Computed values

formula & case & theory & remark & result \\
\hline
the reaction Co(CH3CH(CH3)NC(CH2)NCH(CH3)CH3)(iPr-amd)* → Co(iPr-amd)* + CH3CH(CH3)NC(CH2)NCH(CH3)CH3* on Si-terminated CoSi2(111) & iPr-amd: N,N'-diisopropylacetamidinate & RPBE//rev-vdW-DF2 & this method puts whole depositions too far uphill & energy change of the surface reaction, each species adsorbed on its own -2.23 eV \\
Cu$_{2}$O(100) surface bearing 5.6 bridging OH groups per nm², representing the native oxide of copper & reaction C6H6N* + H* → aniline at a full inhibitor layer of aniline (bound by aniline + OH* → C6H6N* + H2O; 4.2 per nm²), 1.43 nm² of surface per supercell & HSE06-D3(BJ)//r²SCAN+rVV10 & r2SCAN+rVV10 missed its lab check on layers' densities and losses & ΔE$_{rxn}$ to the adsorbed products 2.01 eV; reaction energy with products at infinite separation 4.08 eV; product desorption energy 2.07 eV \\
pristine amorphous InGaZnO$_{4}$ surface & etch step HCl(g) → Cl (on 2 Zn) + H (on 1 O) (HCl splitting its H-Cl bond, starting over In and O), periodic surface cell, 1.16 nm² in area & HSE06-D3(BJ)//r²SCAN+rVV10 & not checked against measurements; one patch of a glass that a learned potential made & reaction energy from the separated reactants to the product -2.63 eV \\
surface reaction CH$_{2}$NH$_{2}$_ads → CH$_{2}$NH_ads + H_ads on NiSi(111), Ni/Si termination & - & rev-vdW-DF2 & not checked against measurements & energy change of the surface reaction, each species adsorbed on its own -0.59 eV \\
the reaction cyclo[CH(SiH3)CHCHCHCH]* → cyclo[CH(SiH2)CHCHCHCH]* + H* on Si-terminated PtSi(011) (axes b < a < c) & - & optB88-vdW//rev-vdW-DF2 & not checked against measurements & energy change of the surface reaction, each species adsorbed on its own -0.85 eV \\
amorphous TiO2 with 4.1 OH per nm² & reaction O-[C6H11]* + MoCl5 → O-MoCl4* + [C6H11]Cl at a full inhibitor layer of 3-hexyne (bound by hexyne + H* → C6H11*; 2.7 per nm²), 1.46 nm² cell & HSE06-D3(BJ)//r²SCAN+rVV10 & not checked against measurements; one patch of a glass that a learned potential made & final-state energy with products adsorbed, relative to reactants at infinite separation -1.84 eV \\
step Al(Me-amd)I2_ads → Al(Me-amd)I_ads + I_ads over Al/Ni-terminated NiAl(110) & Me-amd: N,N'-dimethylacetamidinate & RPBE//rev-vdW-DF2 & this method puts whole depositions too far uphill & energy change of the surface reaction, each species adsorbed on its own -0.56 eV \\
N$_{2}$H$_{4}$(ads) → NH$_{2}$NH(ads) + H(ads) on Mo(110) at a NH precoverage of 12.5 nm⁻² & slab area 1.12 × 10⁻¹⁴ cm² per cell & optB88-vdW//rev-vdW-DF2 & not checked against measurements & energy change of the surface reaction, each species adsorbed on its own -0.47 eV \\
surface reaction CH$_{3}$N(CH$_{2}$)CH$_{2}$CHN(CH$_{3}$)CH$_{3}$_ads → CH$_{3}$N(CH$_{2}$)CH$_{2}$CHN(CH$_{2}$)CH$_{3}$_ads + H_ads on CoSi(100), Co/Si termination & - & optB88-vdW//rev-vdW-DF2 & not checked against measurements & energy change of the surface reaction, each species adsorbed on its own 0.49 eV \\
Si(100)-(2×1):F with one F on each dimer atom & etch step F(g) → F (on the site's own Ge), with the surface's Si-Si and Ge-F parted (the first reaction of F• near the Ge-Si back bond of (*Si)GeF3; once the site has reacted with 2 F2; Ge in place of the reacting Si atom), periodic surface cell, 1.18 nm² in area & RPBE//r²SCAN+rVV10 & not checked against measurements & reaction energy from the separated reactants to the product -3.22 eV \\
bare Si$_{0.5}$Ge$_{0.5}$(100) in the p(2×2) buckled-dimer reconstruction & reaction SiH4 → SiH3* + H*, 1.22 nm² of surface per supercell & optB88-vdW//r²SCAN+rVV10 & not checked against measurements; one random arrangement of the alloy & final-state energy with products adsorbed, relative to reactants at infinite separation -1.61 eV \\
bare W(110) slab & reaction APTES → Si(OEt)2(C3H8N)* + OEt* (APTES = (3-aminopropyl)triethoxysilane), 1.13 nm² of surface per supercell & RPBE//r²SCAN+rVV10 & not checked against measurements & ΔE$_{r}$ for forming the adsorbed products from the non-interacting reactants, with the surface annealed -0.85 eV \\
reaction Ti(CH3CH(CH3)O)3N* + H* → Ti(CH3CH(CH3)O)2N* + CH3CH(CH3)OH* on N/Ti-terminated TiN(100) & - & RPBE//rev-vdW-DF2 & this method puts whole depositions too far uphill & energy change of the surface reaction, each species adsorbed on its own 0.36 eV \\
bare Ru(0001) slab & reaction Ru(tmm)(CO)3 → Ru(tmm)(CO)2* + CO* (Ru(tmm)(CO)3 = tricarbonyl(trimethylenemethane)ruthenium) at a full inhibitor layer of 1,2,4-triazole (bound by triazole → C2H3N3*; 3.8 per nm²), less one molecule per cell,, 1.57 nm² of surface per supercell & rev-vdW-DF2//r²SCAN+rVV10 & not checked against measurements; the inhibitors move aside, over an unknown barrier & final-state energy with products adsorbed, relative to reactants at infinite separation -1.68 eV \\
dissociation of SiHOC(CF$_{3}$)(CHC(CF$_{3}$)(O))* into hfac* and SiH* on the Ir(211) surface & hfac: hexafluoroacetylacetonate & rev-vdW-DF2 & not checked against measurements & energy change of the surface reaction, each species adsorbed on its own -0.51 eV \\
bare C54-phase TiSi$_{2}$(001) & reaction BuPO3H2 → O2P(OH)Bu* + H* (by O-H scission; BuPO3H2 = butylphosphonic acid), 1.57 nm² of surface per supercell & optB88-vdW//r²SCAN+rVV10 & not checked against measurements; other bonds change too; the slab has a lower form & final-state energy with products adsorbed, relative to reactants at infinite separation -2.51 eV \\